Calculated properties

We ran PET-OMat-S (machine-learned potential) on Br_Te (next to 3 V) in WVS2Te2 in P3m1 (sublattice concentration 1/8) (remark: doubtful: it includes the strain energy of another functional's geometry) and found that its substitution energy E$_{sub}$ is -0.64 eV.
When a neutral Si vacancy ($\mathrm{V_{Si}}$) in Mg$_2$GeSiN$_4$ in Pc (supercell size: 32 atoms) is calculated with PBEsol+D3(BJ) (remark: doubtful: the moment doesn't fit the electron count, so bands are partly filled on this k-mesh), the net magnetic moment of the simulation cell (spin only) is 2.955 Bohr magnetons and the maximum site-projected spin moment is 0.511 Bohr magnetons.
We ran vdW-DF-cx on In$_3$Ag$_2$Au$_3$Pd$_4$ in Imm2 and found that its electronic density of states near the Fermi level (within about 0.4 eV) is 0.344 states/eV per atom.
We ran PBE+D3(BJ) on a neutral F interstitial in TaWS2Se2 in P3m1 (24-atom cell) and found that its maximum change in position of a host atom is 0.122 Å.